{"formula": "BiThTe", "sg": "P4/nmm, no. 129", "xc": "DFT-r2SCAN", "density [g/cm³]": 9.97, "energy above competing phases [meV/atom]": -28, "cohesive energy [eV/atom]": 4.57, "states at Fermi level [per eV per atom]": 0.42}
{"formula": "MgTiRh", "sg": "P4/nmm, no. 129", "xc": "DFT-r2SCAN", "density [g/cm³]": 5.97, "energy above competing phases [meV/atom]": -2, "cohesive energy [eV/atom]": 4.55, "states at Fermi level [per eV per atom]": 0.50}
{"formula": "Sn₃As₂Te₆", "sg": "R3̄m, no. 166", "xc": "r2SCAN+rVV10", "density [g/cm³]": 6.41, "cohesive energy [eV/atom]": 2.97}
{"formula": "Lu3GeSe2", "sg": "Immm", "xc": "r2SCAN+rVV10", "density [g/cm³]": 9.29, "energy above competing phases [meV/atom]": -24, "cohesive energy [eV/atom]": 5.55, "states at Fermi level [per eV per atom]": 0.24}
{"formula": "CuBe₈Sn₄Si₃P₁₆", "sg": "I4̄, no. 82", "xc": "DFT-r2SCAN", "density [g/cm³]": 3.40, "energy above competing phases [meV/atom]": 80, "cohesive energy [eV/atom]": 3.89, "states at Fermi level [per eV per atom]": 0.21}
{"formula": "TiVGaC", "sg": "P6₃mc, no. 186", "xc": "DFT-r2SCAN", "density [g/cm³]": 5.95, "energy above competing phases [meV/atom]": -2, "cohesive energy [eV/atom]": 5.66, "states at Fermi level [per eV per atom]": 0.37}
{"formula": "K₂NiO₂", "sg": "I4/mmm, no. 139", "xc": "r2SCAN+U", "density [g/cm³]": 2.85, "energy above competing phases [meV/atom]": -27}
{"formula": "CaCl2-type CaBr2", "sg": "Pnnm", "case": "no spin", "xc": "DFT-r2SCAN", "density [g/cm³]": 3.36, "cohesive energy [eV/atom]": 3.89, "experimental value": "CaBr2 (Pnnm): density 3.35 g/cm³ (298 K), cohesive energy 259.9 kcal/mol, or 3.757 eV per atom"}
{"formula": "Rb₂SrBr₄", "sg": "Pbam, no. 55", "xc": "r2SCAN+rVV10", "density [g/cm³]": 3.58, "energy above competing phases [meV/atom]": 12, "cohesive energy [eV/atom]": 3.54}
{"formula": "YHf3N4", "sg": "C2/m", "xc": "DFT-r2SCAN", "density [g/cm³]": 11.58, "energy above competing phases [meV/atom]": 34, "cohesive energy [eV/atom]": 7.21, "states at Fermi level [per eV per atom]": 0.27}
{"formula": "BaTe₂F₁₀", "sg": "C2/c, no. 15", "xc": "r2SCAN+rVV10", "density [g/cm³]": 5.05, "energy above competing phases [meV/atom]": -35, "cohesive energy [eV/atom]": 4.04}
{"formula": "inverse perovskite Sc₃InC", "xc": "r2SCAN+rVV10", "density [g/cm³]": 4.67, "energy above competing phases [meV/atom]": -178, "cohesive energy [eV/atom]": 5.43, "states at Fermi level [per eV per atom]": 0.07}
{"formula": "Ca₂OSe", "sg": "P4/nmm, no. 129", "xc": "r2SCAN+rVV10", "density [g/cm³]": 3.57, "energy above competing phases [meV/atom]": 78, "cohesive energy [eV/atom]": 5.23}
{"formula": "Tl2Pt2O7", "sg": "Fd-3m", "xc": "DFT-r2SCAN", "density [g/cm³]": 11.44, "energy above competing phases [meV/atom]": -155, "cohesive energy [eV/atom]": 4.07}
{"formula": "NiZr₄O₃(PO₄)(P₂O₇)₃", "sg": "P1, no. 1", "xc": "DFT-r2SCAN", "density [g/cm³]": 2.98, "energy above competing phases [meV/atom]": 102, "cohesive energy [eV/atom]": 5.88}
{"formula": "Al2SbAs", "sg": "P-4m2", "xc": "r2SCAN+rVV10", "density [g/cm³]": 4.03, "energy above competing phases [meV/atom]": 37, "cohesive energy [eV/atom]": 3.72}
{"formula": "Ba₂Mn₂As₂O", "sg": "C2/m, no. 12", "xc": "DFT-r2SCAN", "density [g/cm³]": 5.65, "energy above competing phases [meV/atom]": -21, "cohesive energy [eV/atom]": 4.25}
{"formula": "InS", "sg": "P63/mmc", "xc": "r2SCAN+rVV10", "density [g/cm³]": 4.61, "energy above competing phases [meV/atom]": 14, "cohesive energy [eV/atom]": 3.54, "experimental value": "InS (Pnnm): density 5.18 g/cm³"}
{"formula": "Na₂PbNiO₄", "sg": "P2/m, no. 10", "xc": "DFT-r2SCAN", "density [g/cm³]": 6.58, "energy above competing phases [meV/atom]": 28, "cohesive energy [eV/atom]": 4.01}
{"formula": "MnAu", "sg": "P4/mmm, no. 123", "xc": "DFT-r2SCAN", "density [g/cm³]": 12.72, "energy above competing phases [meV/atom]": -12, "cohesive energy [eV/atom]": 3.67, "states at Fermi level [per eV per atom]": 0.34}
{"formula": "Zr₆CoIn₂", "sg": "P6̄2m, no. 189", "xc": "DFT-r2SCAN", "density [g/cm³]": 7.15, "energy above competing phases [meV/atom]": 23, "cohesive energy [eV/atom]": 5.15, "states at Fermi level [per eV per atom]": 0.84}
{"formula": "Pd3CuGa", "sg": "Cmmm", "xc": "DFT-r2SCAN", "density [g/cm³]": 10.71, "energy above competing phases [meV/atom]": 52, "cohesive energy [eV/atom]": 4.21, "states at Fermi level [per eV per atom]": 0.30}
{"formula": "In3VO6", "sg": "Ia-3", "xc": "r2SCAN+U", "density [g/cm³]": 6.56, "energy above competing phases [meV/atom]": 33}
{"formula": "PtPb", "sg": "P6₃/mmc, no. 194", "xc": "DFT-r2SCAN", "density [g/cm³]": 14.89, "energy above competing phases [meV/atom]": -60, "states at Fermi level [per eV per atom]": 0.48}
{"formula": "LaIrIn₄", "sg": "Pmma, no. 51", "xc": "DFT-r2SCAN", "density [g/cm³]": 9.27, "energy above competing phases [meV/atom]": 30, "cohesive energy [eV/atom]": 3.99, "states at Fermi level [per eV per atom]": 0.26}
{"formula": "PdSnAs", "sg": "P2₁/c, no. 14", "xc": "r2SCAN+rVV10", "density [g/cm³]": 8.22, "energy above competing phases [meV/atom]": 13, "cohesive energy [eV/atom]": 4.02, "states at Fermi level [per eV per atom]": 0.16}
{"formula": "Cu₂CdSnSeS₃", "sg": "Cm, no. 8", "xc": "DFT-r2SCAN", "density [g/cm³]": 5.04, "energy above competing phases [meV/atom]": 17, "cohesive energy [eV/atom]": 3.44}
{"formula": "Fe2WO6", "sg": "P42/mnm", "xc": "r2SCAN+U", "density [g/cm³]": 6.73, "energy above competing phases [meV/atom]": 13}
{"formula": "ordered Mg₀.₇₅Hg₀.₂₅FeP₄O₁₂", "sg": "P2, no. 3", "xc": "r2SCAN+U", "density [g/cm³]": 3.32, "energy above competing phases [meV/atom]": 12}
{"formula": "KLiSmTaO₅", "sg": "P4/nmm, no. 129", "xc": "DFT-r2SCAN", "density [g/cm³]": 6.21, "energy above competing phases [meV/atom]": -10}
{"formula": "MnCr2Te4", "sg": "C2/m", "xc": "r2SCAN+rVV10", "density [g/cm³]": 6.26, "energy above competing phases [meV/atom]": 12, "cohesive energy [eV/atom]": 3.46, "states at Fermi level [per eV per atom]": 0.17}
{"formula": "Ba3ZrO5", "sg": "I4/mcm", "xc": "r2SCAN+rVV10", "density [g/cm³]": 5.86, "energy above competing phases [meV/atom]": 148, "cohesive energy [eV/atom]": 6.15}